DFT results

compound & case & theory & remark & shortest Al–O bond length [angstrom] & maximum bond distance r_max(Al–O) [angstrom] & d(Al–F) [angstrom] & surface–adsorbate Al–F bond length [angstrom] \\
\hline
amorphous Al2O3 with 7.2 F per nm² & surface Al atom (bonded to 3 O and F, and to F of the adsorbate; 3.2 Å below the adsorbate-free surface's top heavy atom) beside reacted XeF2 (split into Xe (with no bond to the surface) and 2 × F (on Al)), coverage 0.90 per nm² & r2SCAN+rVV10 & one small patch, and a learned potential made the glass; the surface is metastable, as it has a lower form; other products may be lower & 1.71 & 1.86 & 1.75 & 1.78 \\